Simulation summary

Q: What does DFT (PBEsol) give for the (111) surface of L12 PdPt3 (11.4 Å film)?
A: The electron work function is 5.7 eV.

Q: What does PET-OMat-S (machine-learned potential) give for orthorhombic TiSnS4 in Imma?
A: The ΔE_f is -0.8 eV/atom.